formula & space group & case & functional & remark & result \\
\hline
NbHfCN(11$\bar{2}$0) slab & R3m & thickness t = 9.6 Å & DFT-PBE & - & work function Φ 3.34 eV \\
BiSb3Se4Te2 & Pm & sheet, 1 layer & PBE+D3(BJ) & - & average nearest-neighbor distance 2.843 Å; height difference Δz between the highest and lowest atoms 7.242 Å; cell parameter a 4.101 Å; lattice constant b 7.116 Å \\
InGaSb$_2$(11$\bar{2}$0) slab & P3m1 & thickness t = 8.8 Å & DFT-PBE & doubtful: it includes the strain energy of another functional's geometry & surface energy σ 0.27 J/m² \\
delafossite CuInO2 & R-3m & (10-10) surface, 3.8 Å film & MACE-MPA-0+D3(BJ) (machine-learned potential) & - & surface energy σ 1.22 J/m² \\